Computed values

Q: What does r²SCAN give for K on Al's site in YAG (Y3Al5O12) in Ia-3d (on the 16a site with 6 O neighbours at a mean 1.92 Å) (remark: this charge state isn't settled)?
A: The dNN(K–O) at q = +2 is 2.34 Å, the off-centre displacement of the K atom at charge +2 is 0.66 Å, the dNN(K–O) at q = -1 is 2.35 Å, the off-centre displacement of the K atom at charge -1 is 0.19 Å, the dNN(K–O) at q = -2 is 2.36 Å and the off-centre displacement of the K atom at charge -2 is 0.01 Å.

Q: What does r²SCAN give for K on Hf's site in HfZrO4 in P-1 (an ordered alloy)?
A: The dNN(K–O) at q = -3 is 2.31 Å and the off-centre displacement of the K atom at charge -3 is 0.11 Å.

Task: estimate the HSE06 result for K_Ga in α-Ga2O3 in R-3c (remark: this charge state isn't settled).
Answer: dNN(K–O) at q = +4 2.29 Å, off-centre displacement of the K atom at charge +4 1.18 Å, dNN(K–O) at q = +3 2.33 Å and off-centre displacement of the K atom at charge +3 1.02 Å

Q: What does HSE06 give for interstitial K in tetragonal BaTiO3 in P4mm (remark: the perfect host is probably unstable at 0 K)?
A: The dNN(K–O) at q = +1 is 2.24 Å.

Q: What does DD-RSH-CAM give for K_i in ferroelectric LiNbO3 (remark: the guest may have taken a host atom's site)?
A: The dNN(K–O) at q = +1 is 2.33 Å and the dNN(K–O) at q = 0 is 2.33 Å.